First-principles data

formula & symmetry & system & functional & remark & result \\
\hline
intermetallic CdZn$_5$ & Cmmm, No. 65 & - & AM05 & - & D(E) averaged from about 0.2 eV below to about 0.2 eV above E$_F$ 0.305 states/eV per atom \\
TiV2W & Immm & -3% biaxial strain in the (100) plane & HSE06 & - & D(E) averaged from about 0.2 eV below to about 0.2 eV above E$_F$ 0.998 states/eV per atom; ⟨v$_F$⟩ 3.743 10⁵ m/s; energy difference ΔE with respect to the unstrained lattice 26.05 meV atom⁻¹; mean biaxial stress (tension positive) -9.566 GPa \\
RuPtCu2Al2 & Fmm2 & - & vdW-DF & - & D(E) averaged from about 0.2 eV below to about 0.2 eV above E$_F$ 0.526 states/eV per atom \\
Mg2AlSi2 & Immm & -0.8% uniaxial strain along [010] & LDA & - & D(E) averaged from about 0.2 eV below to about 0.2 eV above E$_F$ 0.318 states/eV per atom; energy difference ΔE with respect to the unstrained lattice 0.692 meV atom⁻¹; applied uniaxial stress (σ > 0 for tension) -1.543 GPa \\
La3Cu2Sn4 & C2/m & - & r2SCAN+rVV10 & - & D(E) averaged from about 0.2 eV below to about 0.2 eV above E$_F$ 0.419 states/eV per atom \\
ScRu$_2$Sb$_2$ (scandium ruthenium antimonide) & I4/mmm, No. 139 & - & PBEsol & - & D(E) averaged from about 0.2 eV below to about 0.2 eV above E$_F$ 0.548 states/eV per atom \\
Sc$_2$TiLaO$_6$ (scandium titanium lanthanum oxide) & R3, No. 146 & - & r²SCAN & - & D(E) averaged from about 0.2 eV below to about 0.2 eV above E$_F$ 0.599 states/eV per atom; spin polarization near the Fermi level 100 %; maximum atom-resolved spin moment 0.784 μ_B \\
intermetallic W$_2$Ru$_5$Co & Amm2, No. 38 & - & OFR2 & doubtful: the average over energy may be far from the value at the Fermi level itself, and can even change the other way & D(E) averaged from about 0.2 eV below to about 0.2 eV above E$_F$ 0.883 states/eV per atom \\
intermetallic TiCu$_2$Al$_5$ & I4/mmm, No. 139 & - & BEEF-vdW & - & D(E) averaged from about 0.2 eV below to about 0.2 eV above E$_F$ 0.392 states/eV per atom \\
TaSiC$_2$ & Pmm2, No. 25 & - & PBEsol & - & D(E) averaged from about 0.2 eV below to about 0.2 eV above E$_F$ 0.334 states/eV per atom; ⟨v$_F$⟩ 4.392 10⁵ m/s \\
intermetallic HfCr$_4$Al$_3$ & P4/mmm, No. 123 & - & WC & - & D(E) averaged from about 0.2 eV below to about 0.2 eV above E$_F$ 0.617 states/eV per atom; spin polarization near the Fermi level -24.51 %; maximum atom-resolved spin moment 2.447 μ_B \\
intermetallic HfTa & Pm$\bar{3}$m, No. 221 & (001) biaxial strain, ε = -1.5% & HSEsol & - & D(E) averaged from about 0.2 eV below to about 0.2 eV above E$_F$ 1.556 states/eV per atom; ⟨v$_F$⟩ 4.834 10⁵ m/s; mean biaxial stress (tension positive) -0.001 GPa \\
intermetallic Ta$_6$IrRh & Pm$\bar{3}$, No. 200 & cell parameters taken from Mo$_6$IrRh & HSE06 & - & D(E) averaged from about 0.2 eV below to about 0.2 eV above E$_F$ 0.309 states/eV per atom \\
RbPtF6 & R-3m & - & SCAN & - & D(E) averaged from about 0.2 eV below to about 0.2 eV above E$_F$ 1.353 states/eV per atom \\
Hf$_2$CoNi$_3$Si$_4$ (hafnium cobalt nickel silicide) & Cm, No. 8 & shear strain of +1.5% between the [001] and [010] directions & r²SCAN & - & D(E) averaged from about 0.2 eV below to about 0.2 eV above E$_F$ 0.637 states/eV per atom; energy difference ΔE with respect to the unstrained lattice 0.734 meV atom⁻¹; stress in shear 1.196 GPa \\
CoAl$_6$Ge$_2$ (cobalt aluminum germanide) & P$\bar{6}$, No. 174 & -3% [11$\bar{2}$0] uniaxial strain & PBEsol & - & D(E) averaged from about 0.2 eV below to about 0.2 eV above E$_F$ 0.362 states/eV per atom; energy difference ΔE with respect to the unstrained lattice 3.108 meV atom⁻¹; applied uniaxial stress (σ > 0 for tension) -1.775 GPa \\
intermetallic Pd$_2$NiSn$_4$ & R$\bar{3}$m, No. 166 & +4.5% [1$\bar{1}$00] uniaxial strain & MS1 & - & D(E) averaged from about 0.2 eV below to about 0.2 eV above E$_F$ 0.356 states/eV per atom \\
UIr3B2 & P6/mmm & +0.5% uniaxial strain along [0001] & OFR2 & - & D(E) averaged from about 0.2 eV below to about 0.2 eV above E$_F$ 0.734 states/eV per atom; spin polarization near the Fermi level 65.21 %; maximum atom-resolved spin moment 2.005 μ_B \\
Ru$_2$IrO$_6$ (ruthenium iridium oxide) & P$\bar{3}$m1, No. 164 & (0001) biaxial strain, ε = -0.8% & HSE06 & - & D(E) averaged from about 0.2 eV below to about 0.2 eV above E$_F$ 0.251 states/eV per atom \\
Cu3Ag3In2 & R-3m & +3% biaxial strain in the (10-10) plane, other dimensions held & PBEsol & doubtful: the k-mesh, or the interpolation on it, may be too coarse & D(E) averaged from about 0.2 eV below to about 0.2 eV above E$_F$ 0.321 states/eV per atom \\
LuWO$_4$ (lutetium tungsten oxide) & Cmmm, No. 65 & - & HSE06 & - & D(E) averaged from about 0.2 eV below to about 0.2 eV above E$_F$ 0.345 states/eV per atom \\
NiSi (nickel silicide) & C2/m, No. 12 & cell parameters taken from NiGe & PBEsol & - & D(E) averaged from about 0.2 eV below to about 0.2 eV above E$_F$ 0.384 states/eV per atom \\
intermetallic Li$_3$Ag$_2$Cu & Amm2, No. 38 & (001) biaxial strain, ε = -2% & r2SCAN+rVV10 & - & D(E) averaged from about 0.2 eV below to about 0.2 eV above E$_F$ 0.301 states/eV per atom; energy difference ΔE with respect to the unstrained lattice 3.603 meV atom⁻¹; mean biaxial stress (tension positive) -1.833 GPa \\
WNb2Ge2Si4 & C2/m & - & MS-B86bl & - & D(E) averaged from about 0.2 eV below to about 0.2 eV above E$_F$ 0.269 states/eV per atom \\